compound & symmetry & case & functional & result \\
\hline
tetragonal AlCu$_{3}$Ni$_{4}$ (100) & I4/mmm, tetragonal & film 9.0 angstroms in thickness & HSE12s & E$_{vac}$ − E$_{F}$ 4.60 eV \\
monoclinic In$_{3}$Ag$_{2}$Au$_{5}$ (001) & C2/c, monoclinic & film 10.3 angstroms in thickness & HSE & E$_{vac}$ − E$_{F}$ 4.46 eV \\
trigonal Bi$_{4}$InTe$_{7}$ & P-3m1, trigonal & - & DFT-LDA & D(E) averaged from about 0.4 eV below to about 0.4 eV above E$_{F}$ 0.229 states/eV per atom \\
tetragonal LiNaPo & P4/nmm, tetragonal & neutral Po vacancy, simulation box of 24 atoms & HSE & computed maximum gap around the Fermi energy 0.554 eV; computed energy gap between occupied and unoccupied states 0.471 eV \\